DFT results

Crystal, Functional, Remark, log10 of the forward rate constant in s⁻¹ at 200 °C, log10 of the forward rate constant in s⁻¹ at 300 °C, log10 of the forward rate constant in s⁻¹ at 400 °C, "Common logarithm of the rate constant of the back reaction in s⁻¹ per site, at 300 °C and unit coverages", log10 of the reaction probability per gas-surface collision at 300 °C
Al(C2H5)Br2* dissociation to AlBr2* + C2H5* on Al3Ta(110)-Al, harmonic transition-state theory on optB88-vdW//rev-vdW-DF2, the same calculation in rev-vdW-DF2 missed its lab check on barriers; the saddle is mainly another motion than the bond's breaking, 5.7, 6.8, 7.6, 10.9, 0.0